Relaxed structures from a DFT study of these cases:
- Si on N's site with added H near the interface of Si3N4 on the polar faces of GaN
- Si on N's site near the interface of Si3N4 on the polar faces of GaN

They can include metastable forms and reference structures, such as a clean host or a free molecule. Learned potentials proposed many of the starting structures, and made any amorphous part.

A periodic cell (Ga75H22N145Si51, charge -1, net moment 1 μB), relaxed in r2SCAN:
293
Lattice="11.4786 0 0 -0.4415 11.4701 0 -0.2932 -0.2245 23.9293" pbc="T T T"
N 10.157 1.24 0.424
N 0.029 6.627 0.524
N 9.178 4.4 0.664
N 10.529 9.643 0.742
N 1.684 0.441 0.799
N 6.985 1.968 0.785
N 3.833 2.713 0.836
N 0.761 3.56 0.823
N 6.119 4.977 0.751
N 3.056 5.768 0.826
N 2.166 8.858 0.788
N 4.297 11.096 0.78
N 8.285 7.354 0.893
N 5.241 8.075 0.861
N 7.393 10.418 0.969
Ga 8.728 2.5 1.252
Ga 1.791 7.031 1.333
Ga 10.122 7.843 1.306
Ga 0.842 10.188 1.342
Ga 9.21 10.981 1.27
Ga 0.401 1.673 1.356
Ga 5.685 3.171 1.41
Ga 10.944 4.863 1.396
Ga 7.835 5.553 1.428
Ga 4.739 6.261 1.408
Ga 6.518 0.284 1.461
Ga 3.359 0.902 1.459
Ga 2.579 4.09 1.463
Ga 6.974 8.628 1.505
Ga 3.905 9.34 1.483
N 9.192 10.964 3.234
N 0.354 1.732 3.328
N 8.787 2.509 3.262
N 10.959 4.809 3.301
N 7.857 5.527 3.334
N 1.704 7.095 3.304
N 10.091 7.845 3.26
N 0.823 10.126 3.303
N 6.522 0.205 3.403
N 3.46 0.947 3.404
N 5.643 3.256 3.364
N 2.564 4.008 3.4
N 4.804 6.318 3.372
N 6.97 8.635 3.402
N 3.899 9.37 3.395
Ga -0.039 6.581 3.936
Ga 8.297 7.328 3.915
Ga 10.521 9.685 3.878
Ga 1.671 0.433 4.008
Ga 10.084 1.24 3.986
Ga 7.007 2.001 3.969
Ga 3.889 2.733 4.032
Ga 0.799 3.501 3.998
Ga 9.205 4.274 3.974
Ga 6.088 5.028 4.013
Ga 3.012 5.814 3.997
Ga 5.215 8.089 4.048
Ga 2.109 8.864 4.008
Ga 7.451 10.429 3.994
Ga 4.333 11.158 4.061
N -0.057 6.536 5.845
N 8.233 7.317 5.818
N 10.495 9.715 5.787
N 10.088 1.241 5.948
N 7.007 1.99 5.935
N 0.812 3.497 5.95
N 9.211 4.287 5.924
N 6.095 5.024 5.949
N 2.134 8.879 5.944
N 7.451 10.415 5.949
N 1.677 0.423 5.973
N 3.893 2.737 5.978
N 3.001 5.815 5.954
N 5.207 8.1 5.979
N 4.341 11.162 6.002
Ga 10.038 7.872 6.28
Ga 7.868 5.56 6.547
Ga 6.561 0.207 6.605
Ga 3.43 0.956 6.628
Ga 0.386 1.716 6.631
Ga 8.765 2.509 6.591
Ga 5.665 3.241 6.592
Ga 2.574 4.03 6.606
Ga 10.986 4.794 6.585
Ga 4.77 6.303 6.598
Ga 1.658 7.113 6.622
Ga 6.991 8.622 6.567
Ga 3.877 9.371 6.614
Ga 9.222 10.917 6.607
Ga 0.756 10.081 6.669
H 0.093 8.393 7.573
N 8.757 2.551 8.543
N 5.679 3.228 8.545
N 11.046 4.689 8.545
N 7.845 5.528 8.486
N 4.834 6.284 8.549
Si 10.218 7.984 8.504
N 6.915 8.661 8.514
N 6.56 0.199 8.569
N 3.495 0.997 8.585
N 0.417 1.721 8.613
N 2.61 4.009 8.573
N 1.842 7.043 8.571
N 3.86 9.37 8.558
N 9.206 11.036 8.575
N 0.895 10.278 8.663
Ga 9.229 4.345 9.134
Ga 5.188 8.099 9.145
Ga 10.088 1.312 9.206
Ga 7.012 1.983 9.188
Ga 3.933 2.756 9.225
Ga 6.135 4.993 9.162
Ga 3.091 5.776 9.221
Ga 0.118 6.429 9.238
Ga 8.166 7.32 9.164
Ga 2.098 8.863 9.243
Ga 7.476 10.404 9.187
Ga 4.332 11.141 9.174
Ga 1.779 0.511 9.328
Ga 0.876 3.476 9.26
Ga 10.612 9.957 9.463
N 9.22 4.359 11.07
N 6.165 4.988 11.121
N 8.323 7.378 11.095
N 5.252 8.058 11.091
N 4.295 11.099 11.123
N 10.08 1.272 11.158
N 7.011 1.967 11.165
N 3.926 2.768 11.192
N 3.047 5.796 11.173
N 0.007 6.587 11.161
N 2.148 8.839 11.218
N 7.46 10.405 11.169
N 1.765 0.463 11.337
N 0.856 3.519 11.269
N 10.585 9.832 11.477
Ga 6.501 0.156 11.712
Ga 8.785 2.586 11.71
Ga 10.982 4.843 11.711
Ga 4.83 6.258 11.721
Ga 10.124 7.916 11.695
Ga 7.002 8.611 11.731
Ga 5.697 3.23 11.791
Ga 7.888 5.624 11.751
Ga 3.938 9.287 11.761
Ga 3.541 0.984 11.874
Ga 0.366 1.718 11.892
Ga 2.626 4.055 11.94
Ga 1.723 7.046 11.866
Ga 9.129 11.045 11.94
Ga 0.966 10.13 12.079
H 0.18 1.53 13.427
N 6.114 -0.035 13.543
H 3.928 1.176 13.489
N 8.937 2.959 13.573
N 10.795 5.187 13.637
N 5.028 6.103 13.62
N 10.012 7.81 13.621
N 6.992 8.293 13.622
N 8.082 5.776 13.672
N 2.962 4.27 13.818
N 1.425 7.125 13.786
N 4.074 8.675 13.771
N 5.592 3.147 13.87
N 9.023 0.005 13.964
N 1.61 9.819 14.002
H 6.561 3.381 14.113
H -0.017 4.526 14.064
Si 9.148 4.574 14.118
H 4.281 9.615 14.142
Si 8.419 7.426 14.151
Si 5.509 7.609 14.214
Si -0.208 6.837 14.272
Si 4.572 4.647 14.363
Si 5.544 1.305 14.534
H 0.451 2.651 14.47
Si 2.406 8.332 14.513
H 9.323 10.976 14.506
Si 6.952 11.177 14.632
Si 8.813 1.72 14.731
N 0.561 3.38 15.181
N 7.226 1.371 15.275
Si 2.184 3.896 15.281
Si 0.909 10.591 15.279
N 1.522 0.8 15.515
N 10.681 10.632 15.693
N 9.199 4.313 15.785
N 4.645 0.429 15.908
N 10.088 1.827 15.926
N 3.375 2.723 15.857
N 5.705 7.639 15.928
N 8.486 7.868 15.863
N 6.591 10.169 15.94
N -0.378 6.788 16.028
N 4.719 4.822 16.097
Si 10.616 3.447 16.193
N 2.816 8.034 16.203
Si -0.104 0.798 16.285
Si 3.023 1.162 16.29
H 9.056 5.109 16.393
N 1.962 5.246 16.411
Si 7.05 8.585 16.446
Si 9.816 7.584 16.905
Si 4.39 7.92 16.925
N 1.301 10.03 16.924
Si 5.273 10.856 16.925
H 6.412 2.031 17.047
Si 4.546 3.328 16.984
Si 3.46 5.384 17.211
Si 0.509 5.747 17.16
Si -0.354 10.195 17.316
N 11.082 4.203 17.627
Si 2.523 9.161 17.621
N 4.262 9.568 17.556
N 5.7 2.341 17.717
H 6.819 6.037 17.836
N 2.594 1.341 17.935
N -0.142 0.314 18.013
N 10.314 8.911 17.954
N 9.404 6.431 18.094
N 4.079 6.684 18.116
N 6.865 0.112 18.179
N 3.506 3.99 18.203
N 7.098 8.759 18.161
H 2.047 0.601 18.349
H 8.747 2.133 18.648
N 0.614 6.739 18.598
Si 7.932 5.985 18.795
Si 2.674 2.722 18.936
Si 7.379 10.352 18.886
N 9.643 2.199 19.126
Si 10.065 3.88 19.058
Si 5.923 1.264 19.151
N 8.358 4.419 19.337
Si 10.364 0.68 19.425
Si 10.573 6.505 19.377
N 2.116 8.839 19.351
N 8.984 10.664 19.512
Si 6.508 8.118 19.725
Si 10.117 9.29 19.655
Si 4.284 6.266 19.835
N 4.981 -0.072 19.953
N 1.297 3.019 19.959
Si 1.612 7.258 19.951
N 3.811 2.293 20.124
N 10.931 4.971 20.081
N 5.433 4.891 20.167
N 7.502 6.851 20.249
N 2.573 5.849 20.278
N 9.906 7.763 20.323
N 4.901 7.915 20.283
N 6.642 9.748 20.32
N 6.401 2.466 20.366
Si 7.115 4.03 20.434
N 2.146 0.309 20.51
Si 1.128 4.643 20.613
N -0.023 9.881 20.612
Si 1.723 10.055 20.595
Si 3.779 0.734 20.797
Si 4.896 3.358 20.754
Si 4.785 9.733 20.808
N 10.993 0.928 21.135
Si 1.134 1.59 21.052
H -0.381 10.7 21.122
Si 8.698 7.363 21.47
H 0.173 8.226 21.526
N 0.71 7.359 21.564
N 3.143 9.871 21.684
Si 7.267 10.091 21.917
N 8.366 0.284 22.137
N 7.361 4.296 22.168
N 0.777 4.822 22.317
N 8.21 8.741 22.312
N 4.513 3.631 22.408
N 9.547 6.017 22.353
N 5.534 10.148 22.405
H 7.568 0.817 22.505
N 4.082 0.937 22.471
Si 9.804 1.26 22.498
N 1.68 2.299 22.528
N 10.124 3.033 22.501
H 5.495 6.114 22.552
Si -0.162 6.229 22.645
Si 8.969 4.388 22.825
Si 5.78 4.717 22.937
Si 3.427 2.401 23.047
Si 0.384 3.345 23.036
Si 4.053 10.828 22.965
H 1.949 8.631 23.697
H 10.162 9.402 23.651
H 7.934 7.279 23.812
H 4.963 7.893 23.77
H 6.864 10.131 23.92

A periodic cell (Ga75H22N145Si51), relaxed in r2SCAN:
293
Lattice="11.4786 0 0 -0.4415 11.4701 0 -0.2932 -0.2245 23.9293" pbc="T T T"
H 7.181 10.327 0.003
N 10.165 1.241 0.425
N 0.041 6.631 0.528
N 9.185 4.404 0.668
N 10.544 9.646 0.748
N 1.698 0.447 0.805
N 6.997 1.969 0.789
N 3.846 2.718 0.833
N 0.77 3.565 0.822
N 6.136 4.982 0.753
N 3.074 5.772 0.83
N 2.185 8.862 0.785
N 4.309 11.097 0.782
N 8.304 7.36 0.907
N 5.264 8.081 0.876
N 7.408 10.413 0.983
Ga 8.74 2.505 1.245
Ga 0.41 1.679 1.343
Ga 1.808 7.036 1.319
Ga 10.139 7.847 1.311
Ga 0.861 10.191 1.33
Ga 9.223 10.983 1.269
Ga 3.378 0.908 1.448
Ga 5.697 3.176 1.402
Ga 10.952 4.867 1.389
Ga 7.85 5.562 1.437
Ga 4.76 6.264 1.402
Ga 6.531 0.283 1.453
Ga 2.59 4.092 1.45
Ga 6.997 8.625 1.53
Ga 3.922 9.342 1.485
N 9.209 10.965 3.242
N 0.364 1.74 3.318
N 8.799 2.516 3.262
N 10.971 4.815 3.299
N 1.73 7.1 3.298
N 10.12 7.856 3.275
N 0.849 10.136 3.3
N 6.54 0.204 3.402
N 3.485 0.955 3.395
N 5.662 3.266 3.362
N 2.579 4.01 3.392
N 7.88 5.548 3.352
N 4.828 6.322 3.37
N 7.001 8.627 3.432
N 3.917 9.369 3.404
Ga -0.01 6.581 3.916
Ga 10.549 9.699 3.866
Ga 1.693 0.454 3.972
Ga 10.096 1.248 3.975
Ga 7.019 2.003 3.959
Ga 3.909 2.742 4.018
Ga 0.814 3.507 3.98
Ga 9.217 4.278 3.97
Ga 6.112 5.035 4.011
Ga 3.039 5.812 3.97
Ga 8.341 7.338 3.957
Ga 5.237 8.089 4.05
Ga 2.125 8.867 4.002
Ga 7.466 10.432 3.995
Ga 4.351 11.162 4.051
N 0 6.536 5.835
N 10.558 9.742 5.793
N 1.704 0.47 5.944
N 10.096 1.246 5.942
N 7.015 1.99 5.93
N 0.824 3.507 5.936
N 9.221 4.293 5.925
N 3.042 5.803 5.935
N 8.341 7.349 5.889
N 3.914 2.749 5.968
N 6.129 5.038 5.953
N 5.233 8.1 5.986
N 2.122 8.877 5.96
N 7.468 10.413 5.955
N 4.351 11.159 5.995
Ga 10.186 7.909 6.272
Ga 6.57 0.207 6.599
Ga 3.459 0.973 6.611
Ga 0.388 1.734 6.612
Ga 8.767 2.512 6.582
Ga 5.682 3.249 6.586
Ga 2.586 4.025 6.591
Ga 10.994 4.79 6.564
Ga 7.895 5.575 6.563
Ga 4.798 6.301 6.596
Ga 1.722 7.076 6.578
Ga 7.019 8.622 6.581
Ga 3.89 9.371 6.606
Ga 0.806 10.171 6.606
Ga 9.233 10.926 6.591
N 8.736 2.546 8.536
N 5.657 3.219 8.539
N 11.014 4.676 8.526
N 7.817 5.528 8.506
N 4.805 6.282 8.548
N 1.783 7.051 8.53
Si 10.061 7.948 8.492
N 6.908 8.644 8.532
N 3.849 9.365 8.548
N 6.546 0.192 8.564
N 3.473 0.982 8.568
N 0.397 1.708 8.595
N 2.587 4.008 8.559
N 0.846 10.223 8.589
N 9.176 11.033 8.562
Ga 9.195 4.334 9.143
Ga 5.17 8.093 9.149
Ga 10.064 1.319 9.201
Ga 6.989 1.977 9.188
Ga 3.907 2.746 9.219
Ga 6.101 4.979 9.17
Ga 3.058 5.778 9.205
Ga 0.099 6.377 9.208
Ga 2.1 8.859 9.223
Ga 7.444 10.396 9.198
Ga 4.318 11.138 9.174
Ga 1.756 0.478 9.287
Ga 0.861 3.46 9.253
Ga 8.094 7.287 9.27
H -0.296 8.234 9.43
Ga 10.571 10.015 9.432
N 10.052 1.26 11.149
N 9.186 4.35 11.074
N 6.125 4.971 11.127
N -0.041 6.576 11.125
N 5.221 8.05 11.091
N 4.267 11.089 11.116
N 6.985 1.959 11.161
N 3.89 2.751 11.177
N 3.007 5.792 11.155
N 8.268 7.355 11.159
N 2.116 8.827 11.191
N 7.428 10.397 11.174
N 1.722 0.43 11.278
N 0.827 3.509 11.256
N 10.543 9.804 11.428
Ga 6.465 0.155 11.717
Ga 8.758 2.574 11.715
Ga 10.95 4.829 11.712
Ga 4.791 6.25 11.722
Ga 10.076 7.894 11.724
Ga 5.656 3.207 11.789
Ga 7.839 5.594 11.789
Ga 6.956 8.612 11.759
Ga 3.905 9.28 11.76
Ga 3.491 0.964 11.873
Ga 0.346 1.699 11.87
Ga 2.601 4.044 11.935
Ga 1.682 7.037 11.852
Ga 9.097 11.035 11.941
Ga 0.934 10.114 12.062
H 0.189 1.5 13.406
H 3.779 1.121 13.457
N 6.098 -0.013 13.552
N 8.926 2.949 13.573
N 10.776 5.182 13.632
N 5.006 6.099 13.616
N 9.988 7.803 13.63
N 6.968 8.291 13.639
N 8.057 5.762 13.696
N 2.947 4.267 13.809
N 1.399 7.119 13.768
N 4.05 8.673 13.762
N 5.573 3.127 13.873
N 9.017 -0.009 13.957
N 1.576 9.81 13.982
H 6.545 3.372 14.095
H -0.035 4.519 14.06
Si 9.133 4.563 14.129
H 4.252 9.612 14.14
Si 8.392 7.417 14.167
Si 5.484 7.604 14.221
Si -0.227 6.829 14.278
Si 4.553 4.641 14.365
H 0.444 2.644 14.469
Si 2.382 8.326 14.506
H 9.317 10.963 14.505
Si 5.58 1.317 14.578
Si 6.946 11.165 14.632
Si 8.819 1.711 14.734
N 0.55 3.381 15.171
N 7.238 1.363 15.292
Si 2.173 3.894 15.277
Si 0.893 10.589 15.269
N 1.516 0.797 15.512
N 10.667 10.632 15.688
N 9.192 4.301 15.792
N 4.646 0.441 15.91
N 10.09 1.822 15.922
N 3.366 2.725 15.854
N 5.688 7.635 15.93
N 8.47 7.861 15.87
N 6.579 10.164 15.939
N -0.391 6.783 16.027
N 4.708 4.821 16.095
Si 10.613 3.442 16.197
N 2.8 8.033 16.192
Si -0.107 0.793 16.289
Si 3.016 1.164 16.286
H 9.042 5.095 16.403
N 1.953 5.246 16.403
Si 7.034 8.579 16.452
Si 9.804 7.58 16.91
Si 4.372 7.919 16.923
N 1.287 10.023 16.91
Si 5.266 10.855 16.931
Si 4.537 3.329 16.986
H 6.419 2.046 17.065
Si 3.447 5.383 17.21
Si 0.501 5.745 17.161
Si -0.366 10.189 17.311
N 4.245 9.569 17.548
N 11.082 4.2 17.628
Si 2.508 9.161 17.618
N 5.693 2.346 17.722
H 6.813 6.037 17.842
N 2.589 1.34 17.933
N -0.146 0.308 18.011
N 10.304 8.908 17.953
N 9.398 6.426 18.097
N 4.063 6.684 18.114
N 6.856 0.111 18.179
N 3.495 3.99 18.202
N 7.087 8.758 18.163
H 2.045 0.599 18.349
N 0.608 6.74 18.595
H 8.739 2.133 18.662
Si 7.927 5.982 18.801
Si 2.669 2.72 18.938
Si 7.373 10.351 18.887
N 9.643 2.197 19.126
Si 10.064 3.878 19.062
Si 5.916 1.263 19.155
N 8.356 4.416 19.338
N 2.108 8.841 19.348
Si 10.362 0.677 19.425
Si 10.569 6.504 19.379
N 8.98 10.664 19.512
Si 6.503 8.116 19.728
Si 10.112 9.289 19.656
Si 4.279 6.266 19.834
Si 1.609 7.258 19.948
N 4.978 -0.075 19.955
N 1.295 3.018 19.962
N 3.811 2.291 20.122
N 10.93 4.971 20.082
N 5.431 4.891 20.165
N 2.568 5.849 20.277
N 7.5 6.851 20.254
N 9.902 7.763 20.324
N 4.896 7.913 20.282
N 6.641 9.746 20.324
N 6.401 2.463 20.369
Si 7.116 4.027 20.436
N 2.144 0.309 20.511
Si 1.129 4.645 20.611
N -0.027 9.881 20.612
Si 1.719 10.055 20.594
Si 3.777 0.732 20.798
Si 4.896 3.358 20.753
Si 4.783 9.729 20.81
N 10.992 0.929 21.135
Si 1.133 1.59 21.053
H -0.385 10.699 21.123
Si 8.697 7.365 21.473
H 0.171 8.228 21.524
N 0.71 7.363 21.562
N 3.14 9.87 21.686
Si 7.266 10.091 21.919
N 8.366 0.284 22.142
N 7.365 4.296 22.169
N 0.78 4.826 22.318
N 8.211 8.742 22.32
N 4.519 3.633 22.409
N 9.549 6.021 22.359
N 5.534 10.143 22.408
H 7.566 0.821 22.5
N 4.083 0.936 22.472
Si 9.805 1.261 22.493
N 1.683 2.299 22.529
N 10.126 3.034 22.505
H 5.496 6.118 22.554
Si -0.159 6.232 22.642
Si 8.972 4.391 22.825
Si 5.787 4.72 22.935
Si 3.432 2.403 23.043
Si 0.387 3.348 23.032
Si 4.056 10.827 22.963
H 1.973 8.639 23.694
H 10.173 9.401 23.656
H 7.951 7.29 23.826
H 5 7.91 23.785

A periodic cell (Ga75H22N145Si51), relaxed in r2SCAN:
293
Lattice="11.4786 0 0 -0.4415 11.4701 0 -0.2932 -0.2245 23.9293" pbc="T T T"
H 7.212 10.354 0.004
N 10.16 1.233 0.432
N 0.03 6.626 0.535
N 9.179 4.394 0.66
N 6.122 4.978 0.744
N 1.689 0.433 0.82
N 6.989 1.963 0.784
N 3.837 2.713 0.83
N 0.765 3.557 0.82
N 3.061 5.771 0.832
N 2.169 8.86 0.802
N 10.536 9.638 0.771
N 4.303 11.092 0.781
N 8.299 7.355 0.913
N 5.25 8.08 0.868
N 7.411 10.417 0.991
Ga 8.732 2.496 1.24
Ga 0.405 1.674 1.345
Ga 1.796 7.031 1.327
Ga 10.132 7.841 1.327
Ga 9.225 10.98 1.296
Ga 3.372 0.902 1.445
Ga 5.689 3.169 1.394
Ga 2.583 4.087 1.448
Ga 10.943 4.856 1.383
Ga 7.838 5.548 1.418
Ga 4.749 6.261 1.395
Ga 0.847 10.184 1.361
Ga 6.523 0.279 1.453
Ga 6.983 8.628 1.513
Ga 3.91 9.34 1.487
N 0.358 1.733 3.321
N 8.79 2.503 3.257
N 10.96 4.799 3.292
N 7.861 5.52 3.328
N 1.713 7.095 3.309
N 10.101 7.843 3.308
N 0.821 10.126 3.335
N 9.214 10.949 3.276
N 6.532 0.197 3.403
N 3.477 0.948 3.393
N 5.651 3.252 3.352
N 2.572 4.005 3.39
N 4.814 6.319 3.364
N 6.981 8.63 3.417
N 3.9 9.365 3.406
Ga -0.021 6.559 3.913
Ga 8.296 7.315 3.911
Ga 10.531 9.667 3.918
Ga 1.69 0.453 3.979
Ga 10.091 1.25 3.982
Ga 7.01 1.996 3.959
Ga 3.9 2.734 4.016
Ga 0.81 3.497 3.979
Ga 9.205 4.267 3.962
Ga 6.089 5.02 3.996
Ga 3.028 5.807 3.975
Ga 5.221 8.085 4.047
Ga 2.113 8.861 4.015
Ga 7.458 10.427 3.999
Ga 4.342 11.156 4.055
N 0.011 6.432 5.827
N 8.203 7.259 5.821
N 1.734 0.497 5.948
N 10.093 1.303 5.945
N 7.008 1.984 5.931
N 0.844 3.473 5.933
N 9.211 4.298 5.922
N 6.07 5.005 5.935
N 3.022 5.808 5.937
N 10.595 9.945 5.859
N 3.909 2.749 5.963
N 5.219 8.098 5.98
N 2.108 8.874 5.971
N 7.472 10.412 5.958
N 4.346 11.154 5.999
Ga 9.977 7.362 6.418
H 10.386 9.171 6.511
Ga 6.56 0.202 6.608
Ga 3.476 0.987 6.626
Ga 0.401 1.725 6.634
Ga 8.75 2.529 6.595
Ga 5.663 3.229 6.595
Ga 2.592 4.025 6.601
Ga 11.012 4.691 6.596
Ga 7.805 5.495 6.564
Ga 4.777 6.301 6.6
Ga 1.705 7.077 6.604
Ga 7 8.623 6.587
Ga 3.888 9.365 6.619
Ga 9.179 11.042 6.638
Ga 0.891 10.229 6.656
N 8.744 2.558 8.543
N 5.664 3.223 8.543
N 11.032 4.696 8.544
N 7.81 5.516 8.495
N 4.814 6.284 8.547
N 1.815 7.063 8.539
Si 10.134 8.016 8.505
N 6.891 8.663 8.522
N 6.553 0.201 8.567
N 3.489 0.996 8.579
N 0.411 1.72 8.61
N 2.598 4.013 8.565
N 3.854 9.373 8.555
N 0.897 10.255 8.616
N 9.186 11.059 8.586
Ga 9.209 4.349 9.145
Ga 10.078 1.334 9.223
Ga 6.999 1.984 9.196
Ga 3.919 2.757 9.233
Ga 6.105 4.984 9.18
Ga 3.066 5.783 9.215
Ga 0.089 6.466 9.2
Ga 8.137 7.314 9.177
Ga 5.173 8.097 9.154
Ga 2.105 8.863 9.242
Ga 7.457 10.403 9.201
Ga 4.327 11.143 9.182
Ga 1.776 0.504 9.32
Ga 0.869 3.481 9.27
Ga 10.611 9.985 9.422
N 9.201 4.361 11.072
N 6.139 4.981 11.13
N -0.018 6.598 11.124
N 8.293 7.368 11.098
N 5.233 8.055 11.093
N 4.282 11.098 11.123
N 10.068 1.275 11.163
N 6.998 1.967 11.166
N 3.906 2.763 11.189
N 3.022 5.799 11.161
N 2.135 8.838 11.204
N 7.443 10.403 11.173
N 1.743 0.45 11.307
N 0.841 3.521 11.267
N 10.57 9.819 11.425
Ga 6.484 0.159 11.72
Ga 8.77 2.588 11.718
Ga 10.966 4.853 11.702
Ga 4.806 6.257 11.726
Ga 10.095 7.909 11.694
Ga 6.981 8.607 11.736
Ga 5.675 3.22 11.799
Ga 7.862 5.62 11.763
Ga 3.924 9.289 11.768
Ga 3.515 0.977 11.885
Ga 0.358 1.716 11.889
Ga 2.613 4.056 11.943
Ga 1.698 7.048 11.855
Ga 9.116 11.04 11.932
Ga 0.949 10.123 12.069
H 0.196 1.513 13.422
H 3.836 1.144 13.474
N 6.106 -0.016 13.551
N 8.932 2.959 13.574
N 10.787 5.193 13.625
N 5.016 6.104 13.62
N 9.999 7.814 13.613
N 6.98 8.295 13.623
N 8.071 5.776 13.676
N 2.956 4.273 13.814
N 1.411 7.126 13.772
N 4.062 8.679 13.766
N 5.583 3.137 13.877
N 9.023 0 13.956
N 1.59 9.818 13.988
H 6.554 3.378 14.108
H -0.024 4.532 14.052
Si 9.142 4.576 14.119
H 4.266 9.617 14.145
Si 8.407 7.428 14.154
Si 5.498 7.61 14.216
Si -0.22 6.84 14.27
Si 4.563 4.647 14.369
H 0.448 2.652 14.467
Si 2.393 8.331 14.508
H 9.322 10.972 14.503
Si 5.574 1.316 14.568
Si 6.953 11.172 14.632
Si 8.82 1.719 14.732
N 0.554 3.388 15.171
N 7.239 1.368 15.288
Si 2.178 3.898 15.279
Si 0.9 10.594 15.272
N 1.519 0.801 15.513
N 10.673 10.635 15.689
N 9.198 4.316 15.783
N 4.649 0.44 15.91
N 10.092 1.829 15.923
N 3.37 2.727 15.856
N 5.697 7.639 15.926
N 8.479 7.868 15.861
N 6.587 10.168 15.938
N -0.385 6.79 16.023
N 4.715 4.823 16.099
Si 10.615 3.45 16.191
N 2.808 8.035 16.195
Si -0.105 0.798 16.288
Si 3.02 1.166 16.287
H 9.051 5.108 16.395
N 1.957 5.249 16.406
Si 7.043 8.583 16.448
Si 9.809 7.584 16.905
Si 4.381 7.92 16.922
N 1.294 10.027 16.914
Si 5.27 10.855 16.927
Si 4.541 3.33 16.988
H 6.419 2.043 17.061
Si 3.452 5.385 17.211
Si 0.504 5.749 17.157
Si -0.36 10.192 17.312
N 11.081 4.204 17.625
Si 2.515 9.162 17.617
N 4.253 9.569 17.55
N 5.696 2.345 17.722
H 6.813 6.038 17.837
N 2.591 1.34 17.933
N -0.144 0.311 18.012
N 10.309 8.909 17.953
N 9.399 6.43 18.092
N 4.069 6.686 18.114
N 6.861 0.11 18.179
N 3.499 3.991 18.205
N 7.093 8.757 18.161
H 2.046 0.599 18.347
N 0.608 6.74 18.596
H 8.744 2.132 18.654
Si 7.929 5.983 18.795
Si 2.67 2.72 18.937
Si 7.376 10.35 18.887
N 9.642 2.197 19.127
Si 10.064 3.878 19.057
Si 5.919 1.261 19.153
N 8.356 4.416 19.334
N 2.112 8.839 19.348
Si 10.362 0.677 19.423
Si 10.569 6.504 19.376
N 8.982 10.662 19.512
Si 6.504 8.115 19.724
Si 10.114 9.288 19.655
Si 4.28 6.266 19.833
Si 1.609 7.258 19.948
N 4.98 -0.077 19.955
N 1.294 3.017 19.962
N 3.808 2.289 20.123
N 10.928 4.971 20.081
N 5.431 4.89 20.166
N 2.568 5.849 20.278
N 7.499 6.849 20.25
N 9.902 7.762 20.324
N 4.898 7.913 20.282
N 6.642 9.743 20.322
N 6.4 2.462 20.368
Si 7.114 4.027 20.43
N 2.145 0.306 20.509
Si 1.126 4.644 20.611
N -0.026 9.877 20.613
Si 1.72 10.052 20.593
Si 4.895 3.355 20.75
Si 3.777 0.729 20.796
Si 4.783 9.726 20.808
Si 1.132 1.586 21.05
N 10.992 0.924 21.135
H -0.384 10.695 21.123
Si 8.694 7.361 21.47
H 0.169 8.226 21.527
N 0.707 7.36 21.566
N 3.141 9.866 21.686
Si 7.264 10.084 21.918
N 8.365 0.277 22.143
N 7.361 4.294 22.165
N 0.775 4.822 22.319
N 8.207 8.735 22.325
N 4.513 3.631 22.405
N 9.546 6.016 22.358
N 5.534 10.14 22.409
H 7.564 0.816 22.494
N 4.081 0.932 22.472
Si 9.804 1.252 22.491
N 1.678 2.292 22.529
N 10.123 3.026 22.504
H 5.495 6.118 22.549
Si -0.164 6.229 22.642
Si 8.968 4.384 22.818
Si 5.781 4.719 22.925
Si 3.428 2.399 23.038
Si 0.383 3.342 23.03
Si 4.054 10.822 22.961
H 1.945 8.644 23.71
H 10.168 9.395 23.679
H 7.961 7.292 23.831
H 4.978 7.911 23.777
